Simulation summary

| Compound | Symmetry | Case | Theory | Remark | Result |
|---|---|---|---|---|---|
| Zn<sub>6</sub>S<sub>2</sub>Se<sub>3</sub>Te | P3m1 | +3% [0001]/[1-100] shear strain | GGA-PBEsol | - | energy relative to the unstrained cell 1.457 meV/atom; shear stress 0.693 GPa |
| Nb3RuCN2 | I4mm | at 4 GPa | PW91 | - | computed band gap 0.00 eV |
| SiGe | P-6m2 | -1.5% biaxial strain in the (10-10) plane | GGA-PBEsol | - | lowest optical phonon at the zone centre (negative if imaginary) 59.19 cm⁻¹ |
| GaAlO<sub>3</sub> | R3c | under biaxial strain of -0.5% in the (0001) plane | PET-MAD-S 1.6 (machine-learned potential) | - | energy relative to the unstrained cell 0.741 meV/atom; mean in-plane stress, positive in tension -2.693 GPa |
| hexagonal La2O3 | P-3m1 | -2% biaxial strain in the (0001) plane | PET-MAD-S 1.6 (machine-learned potential) | - | energy relative to the unstrained cell 10.26 meV/atom; mean in-plane stress, positive in tension -5.233 GPa |
| NbAl<sub>2</sub> | I4/mmm | at 9 gigapascals | PET-OMAD-S (machine-learned potential) | without LO-TO splitting | highest zone-center phonon frequency 352 cm⁻¹ |
| LaBi<sub>3</sub>O<sub>8</sub> | Cm | under biaxial strain of +3% in the (100) plane | r²SCAN | - | lattice constant a 15.13 Å; lattice constant b 4.267 Å; lattice constant c 5.778 Å; density 7.959 g/cm³; mean distance to the nearest neighbour 2.139 Å; shortest distance from La to its first shell of neighbours 2.427 Å |
| CdHg4SeTe4 | R-3m | - | r²SCAN | - | computed band gap 0.00 eV |